{"formula": "K2Cu3Se3 (potassium copper selenide)", "sg": "P63/mcm", "xc": "r2SCAN+rVV10", "modulus of elasticity in shear [GPa]": 16, "elastic modulus (E) [GPa]": 43}
{"formula": "TiNbGe4", "sg": "F222", "xc": "DFT-r2SCAN", "net magnetic moment μ [Bohr magnetons per atom]": 0.00}
{"formula": "IrTe2 (iridium telluride)", "sg": "Pnnm", "xc": "vdW-DF-cx", "net magnetic moment μ [Bohr magnetons per atom]": 0.00}
{"formula": "InAlTe3", "sg": "Cc", "xc": "r2SCANh", "net magnetic moment μ [Bohr magnetons per atom]": 0.00}